{"formula": "Ac2BaTl3", "sg": "P4/mmm, tetragonal", "xc": "r2SCAN meta-GGA", "average atomic basin volume of barium from Bader analysis [Å³]": 31.3, "average atomic basin volume of actinium from Bader analysis [Å³]": 30.7, "average atomic basin volume of thallium from Bader analysis [Å³]": 42.0}
{"formula": "Br6Na2Os", "sg": "P21/c, monoclinic", "xc": "r2SCAN+rVV10", "average atomic basin volume of sodium from Bader analysis [Å³]": 9.9, "average atomic basin volume of osmium from Bader analysis [Å³]": 15.5, "average atomic basin volume of bromine from Bader analysis [Å³]": 34.2}
{"formula": "Ba3O5V", "sg": "P4/ncc, tetragonal", "xc": "r2SCAN+U", "average atomic basin volume of barium from Bader analysis [Å³]": 23.6, "average atomic basin volume of vanadium from Bader analysis [Å³]": 8.3, "average atomic basin volume of oxygen from Bader analysis [Å³]": 15.9}
{"formula": "FeNi3B2", "sg": "Fmm2", "xc": "r2SCAN meta-GGA", "average atomic basin volume of iron from Bader analysis [Å³]": 9.1, "average atomic basin volume of nickel from Bader analysis [Å³]": 9.7, "average atomic basin volume of boron from Bader analysis [Å³]": 7.2}
{"formula": "CuPd4Y5", "sg": "P4/mmm, tetragonal", "xc": "r2SCAN meta-GGA", "average atomic basin volume of yttrium from Bader analysis [Å³]": 15.8, "average atomic basin volume of palladium from Bader analysis [Å³]": 27.4, "average atomic basin volume of copper from Bader analysis [Å³]": 24.6}
{"formula": "NbPd7Pt4", "sg": "P-1, triclinic", "xc": "r2SCAN meta-GGA", "average atomic basin volume of niobium from Bader analysis [Å³]": 12.0, "average atomic basin volume of palladium from Bader analysis [Å³]": 14.7, "average atomic basin volume of platinum from Bader analysis [Å³]": 16.7}
{"formula": "F8Hg2Ra", "sg": "I422, tetragonal", "xc": "r2SCAN meta-GGA", "average atomic basin volume of radium from Bader analysis [Å³]": 29.1, "average atomic basin volume of mercury from Bader analysis [Å³]": 16.9, "average atomic basin volume of fluorine from Bader analysis [Å³]": 15.8}
{"formula": "AlK3Te3", "sg": "P21/c, monoclinic", "xc": "r2SCAN+rVV10", "average atomic basin volume of potassium from Bader analysis [Å³]": 23.9, "average atomic basin volume of aluminum from Bader analysis [Å³]": 8.2, "average atomic basin volume of tellurium from Bader analysis [Å³]": 59.5}
{"formula": "Ca3Ga2Si4", "sg": "C2/m", "xc": "r2SCAN meta-GGA", "average atomic basin volume of calcium from Bader analysis [Å³]": 14.3, "average atomic basin volume of gallium from Bader analysis [Å³]": 22.7, "average atomic basin volume of silicon from Bader analysis [Å³]": 25.1}
{"formula": "InSe2Sn", "sg": "R-3m, rhombohedral", "xc": "r2SCAN+rVV10", "average atomic basin volume of indium from Bader analysis [Å³]": 21.2, "average atomic basin volume of tin from Bader analysis [Å³]": 23.1, "average atomic basin volume of selenium from Bader analysis [Å³]": 29.3}
{"formula": "PtSr2Zn", "sg": "Amm2, orthorhombic", "xc": "r2SCAN meta-GGA", "average atomic basin volume of strontium from Bader analysis [Å³]": 22.4, "average atomic basin volume of platinum from Bader analysis [Å³]": 39.7, "average atomic basin volume of zinc from Bader analysis [Å³]": 29.9}
{"formula": "AgO6TaTe", "sg": "P-31c, trigonal", "xc": "r2SCAN meta-GGA", "average atomic basin volume of silver from Bader analysis [Å³]": 19.2, "average atomic basin volume of tantalum from Bader analysis [Å³]": 9.3, "average atomic basin volume of tellurium from Bader analysis [Å³]": 8.7, "average atomic basin volume of oxygen from Bader analysis [Å³]": 14.4}
{"formula": "CaCuGa2", "sg": "R-3m", "xc": "r2SCAN meta-GGA", "average atomic basin volume of calcium from Bader analysis [Å³]": 15.2, "average atomic basin volume of copper from Bader analysis [Å³]": 17.6, "average atomic basin volume of gallium from Bader analysis [Å³]": 23.5}
{"formula": "Cu2Sr3Zn4", "sg": "C2/m, monoclinic", "xc": "r2SCAN meta-GGA", "average atomic basin volume of strontium from Bader analysis [Å³]": 21.2, "average atomic basin volume of copper from Bader analysis [Å³]": 23.6, "average atomic basin volume of zinc from Bader analysis [Å³]": 25.6}
{"formula": "Ge4LaY2", "sg": "Immm, orthorhombic", "xc": "r2SCAN meta-GGA", "average atomic basin volume of lanthanum from Bader analysis [Å³]": 23.2, "average atomic basin volume of yttrium from Bader analysis [Å³]": 17.0, "average atomic basin volume of germanium from Bader analysis [Å³]": 26.2}
{"formula": "C2La5Sn2", "sg": "Pbam, orthorhombic", "xc": "r2SCAN meta-GGA", "average atomic basin volume of lanthanum from Bader analysis [Å³]": 27.0, "average atomic basin volume of tin from Bader analysis [Å³]": 43.3, "average atomic basin volume of carbon from Bader analysis [Å³]": 17.0}